In2Sb2S3Te2Se, sheet by GGA-PBEsol => electron effective mass 0.55 m₀
Mg2Cd4S3Se3 in P3m1, at 2 GPa by GLLB-SC => electron effective mass 0.20 m₀
barium palladium oxide (Ba4PdO6) in R-3c, ε_biax = +1.6% in the (10-10) plane by r²SCAN (remark: doubtful) => electron effective mass 2.29 m₀
lithium barium gallium phosphide (LiBaGaP2) in I-4m2, +2% strain applied along the [001] axis by GLLB-SC => electron effective mass 0.38 m₀
ordered MgS0.875Se0.125 in P3m1 by PBEsol+D3(BJ) => electron effective mass 0.25 m₀
ordered Mg0.2Zn0.8S0.8Se0.2 in R3m, ε_biax = +1.2% in the (0001) plane by GGA-PBEsol => electron effective mass 0.16 m₀
scandium indium aluminum oxide (ScInAl2O6) in P-3m1 by GGA-PBEsol => electron effective mass 0.43 m₀
ordered Cs0.5Li0.5TaO3 in Fm-3m by r²SCAN => electron effective mass 0.43 m₀
ordered Hf0.5Zr0.5O2 in Pc, uniaxial strain ∥ [010]: +2.4%, transverse dimensions constant by SCAN (remark: doubtful) => electron effective mass 1.91 m₀
wurtzite BP, ε_biax = +0.5% in the (0001) plane by DFT-LDA => electron effective mass 0.33 m₀ [experiment: unstrained BP (zincblende, F-43m): electron mass = 0.67 m_e (300 K)]
ordered LiTa0.5Nb0.5O3 in C2, uniaxial strain ∥ [001]: +3%, transverse dimensions constant by rSCAN (remark: doubtful) => electron effective mass 4.61 m₀
chromium bromide (CrBr3) in R-3 by vdW-DF-C09 (remark: doubtful) => electron effective mass 1.93 m₀
LaScBr4Cl2 in Pm, +0.75% uniaxial strain along [001] by PW91 => electron effective mass 1.89 m₀
ordered Sc0.5Al0.5N in P3m1 by r²SCAN (remark: doubtful) => electron effective mass 0.79 m₀
ordered Ge0.2Si0.8 in R3m, uniaxial strain ∥ [0001]: +3%, transverse dimensions constant by GGA-PBEsol => electron effective mass 0.28 m₀
GeNa2O3 in Cmc21 by r²SCAN+D3(BJ) => electron effective mass 0.43 m₀
ordered ZnSe0.8Te0.2 in I-4m2 by r²SCAN => electron effective mass 0.12 m₀
ordered Hg0.5Zn0.5S in Cm, ε_biax = +0.8% in the (001) plane by GGA-PBEsol => electron effective mass 0.06 m₀
lead zirconium titanium oxide (Pb3ZrTi2O9) in P4/mmm by GGA-PBEsol => electron effective mass 0.72 m₀
lithium bismuth oxide (LiBiO3) in R-3 by GGA-PBEsol => electron effective mass 0.35 m₀
cadmium tin sulfide (CdSn5S6) in Pm, ε_biax = -1.5% in the (010) plane by DFT-LDA (remark: doubtful) => electron effective mass 0.44 m₀
Ba2TiSnO6 in P4/mmm, at 3 GPa by GGA-PBE (remark: doubtful) => electron effective mass 0.69 m₀
ordered Ge0.75Si0.25O2 in P2/m by r²SCAN => electron effective mass 0.31 m₀
TaVO5 in Pm by r²SCAN (remark: doubtful) => electron effective mass 1.06 m₀